DFT results

r2SCAN meta-GGA run on InGaAs2 (R-3m), (11-20) surface, 7.7 Å film finished: work function = 4.84 eV
r2SCAN meta-GGA run on Cu2HgSnTe4 (I-42m), Cr_Hg, 1 in 4 finished: substitution energy = 0.19 eV
WC run on MnCo2Ge (Fm-3m) finished: net moment = 1.25 μB per atom [expt.: saturation moment per atom 1.28 μB (L21, spontaneous magnetisation at 4.2 or 5 K)]
PET-OMAD-S (machine-learned potential) run on Li2CaAg2As2(10-11) (R-3m), 11.2 Å film finished: surface energy = 0.94 J/m²
PBEsol+DMFT run on W7Mo5 (Cmmm), V_W^0 (site 3 of 3), 24-atom cell finished: largest lasting moment of a d shell in the paramagnet = 0.091 μB, largest instantaneous moment of a d shell = 1.760 μB
SOGGA run on LaNiRuGe2 (I-4m2), (100) surface, 12.2 Å film finished: density of states within about 0.2 eV of the Fermi level = 0.509 states/eV per atom
EAM (force field) run on Co3Pt2Ni4(100) (C2/m), 11.4 Å film finished: surface energy = 2.60 J/m²
r2SCAN meta-GGA run on Cd2SnGeAs4 (I-42m) finished: density of states within about 0.4 eV of the Fermi level = 0.119 states/eV per atom
r2SCAN meta-GGA run on Sr2Ca2Zn3 (R-3m), (0001) surface, 8.8 Å film finished: mean distance to the nearest neighbour = 3.148 Å, distance between the film's outermost nuclei = 6.737 Å, shortest distance between two atoms = 3.051 Å
DFT-LDA run on Rh2PdSi2 (P4/mbm) finished: density of states within about 0.4 eV of the Fermi level = 0.376 states/eV per atom
DSH run on Hf2SiGeO8 (I-4m2) finished: computed band gap = 8.28 eV
r2SCAN meta-GGA run on TiTaNb2C3 (R3m) finished: lattice constant a = 3.120 Å, lattice constant c = 30.23 Å
r2SCAN meta-GGA run on layered LiNbO2, In_Nb, 1 in 8 finished: lattice constant a = 2.929 Å, lattice constant c = 10.43 Å, mean distance from the doped site to its 6 nearest neighbours = 2.200 Å, change in volume per atom = 1.745 %
DFT (PBEsol) run on Sr2Au3Sn4Ge (P-4m2), neutral Au interstitial, 30-atom cell, from the pure elements finished: defect formation energy = 0.88 eV
HSE06 hybrid DFT run on LiCu2SbSe4 (I-42m) (remark: doubtful) finished: computed widest gap near the Fermi level = 0.938 eV
HSE06 hybrid DFT run on GaB3N2P2 (Cm), B_Ga^0 (3-fold site), 32-atom cell, from the pure elements (remark: doubtful: it includes the strain energy of another functional's geometry) finished: defect formation energy = -0.03 eV
DFT (PBEsol) run on InGa5Al2N8 (C222), neutral N-on-Ga antisite (site 2 of 3), 32-atom cell finished: computed widest gap near the Fermi level = 0.522 eV, computed gap between filled and empty levels = 0.522 eV
DFT (PBEsol) run on Mg2Zn3Al2 (C2/m) (remark: without LO-TO splitting) finished: top optical phonon = 279 cm⁻¹
optB86b-vdW run on Ru2NiAgAl6 (Amm2), neutral Ni-on-Ru antisite (next to 9 Al, 1 Ni and 4 Ru), 30-atom cell, from the pure elements (remark: doubtful: it includes the strain energy of another functional's geometry) finished: defect formation energy = 0.95 eV
HSE06 hybrid DFT run on FeRuCoNi (Fmmm) finished: density of states within about 0.4 eV of the Fermi level = 0.431 states/eV per atom, spin polarisation near the Fermi level = -19.00 %, largest spin moment on one atom = 3.289 μB
SevenNet-0 (machine-learned potential) run on Cd5ZnS4Se2 (Pmm2), Zn_Cd^0 (next to 3 S and 1 Se), 24-atom cell, from the pure elements finished: defect formation energy = -0.20 eV
HSE06 hybrid DFT run on CsCuAs(010) (C2/m), 6.2 Å film (remark: doubtful: this k-mesh is coarse for a metal) finished: electron affinity = 2.85 eV
DFT (PBEsol) run on Sr2Pd(100) (I4/mcm), 14.9 Å film finished: surface energy = 0.41 J/m²
WC run on Ba2AgAu4Sb3 (C222), Pt_Au (site 3 of 3), 1 in 12 (remark: doubtful: it includes the strain energy of another functional's geometry) finished: substitution energy = -0.52 eV
BEEF-vdW run on Ca3Ag2Zn2P4 (P-3m1) finished: density of states within about 0.4 eV of the Fermi level = 0.082 states/eV per atom
CAM-B3LYP run on KSr2InBr6 (R3), Te_Br (site 1 of 2), 1 in 18 finished: computed gap between filled and empty levels = 3.804 eV, net spin moment of the cell = 1 μB, largest spin moment on one atom = 0.277 μB
optB88-vdW run on WMoCuAl9 (P312), Ga substituting for Al (site 4 of 4), 1 in 27 (remark: doubtful: it includes the strain energy of another functional's geometry) finished: substitution energy = 0.39 eV
SG4 run on Ti (P6/mmm), (10-11) surface, 20.5 Å film finished: density of states within about 0.2 eV of the Fermi level = 1.229 states/eV per atom
DFT (PBEsol) run on SrCaSO (I41md) finished: mean electron mass = 0.47 electron masses
HSE06+D3 run on ZrPt2Se5Te (Cm), 2D slab, 2 layers (remark: doubtful) finished: electron affinity = 4.29 eV
PET-OMat-S (machine-learned potential) run on TlNiO3(100) (Pnma), 5.3 Å film finished: surface energy = 0.82 J/m²
r2SCAN meta-GGA run on Zr5Ge3 (P63/mcm), Ti substituting for Zr (15-fold site), 1 in 20 finished: substitution energy = 0.65 eV